Q: What does transition-state theory on optB88-vdW//r²SCAN+rVV10 (no better than guessing on published processes) give for the initial uptake of HfCl4 with no inhibitor on native molybdenum oxide, modeled as amorphous MoO3 with 4.1 OH groups per nm², compared with amorphous SiO2 with 4.1 OH groups per nm² (precursor at 10 Pa) (remark: r2SCAN+rVV10 missed its lab check on sticking probabilities; first steps on ideal surfaces, not a film's selectivity; one patch of a glass that a learned potential made; the slab has a lower form; this approach missed its lab check on selectivity)?
A: The decades of uptake selectivity, oxidised Mo over SiO2, at 150 °C is 0.0, the decades of uptake selectivity, oxidised Mo over SiO2, at 250 °C is 0.0 and the decades of uptake selectivity, oxidised Mo over SiO2, at 350 °C is -0.1.